Calculated properties

[DFT-r2SCAN] SrAu10Zn2 (Fmmm): magnetic moment = 0.00 μB per atom
[DFT-PBEsol] half-Heusler MgCuBi: bulk modulus = 65 GPa